Within DFT (r2SCAN), Ca4AgAuO6 in Cmcm (at 20 GPa) (remark: doubtful) is found to have a reciprocal of the direction-averaged inverse hole effective mass of 0.741 m_e.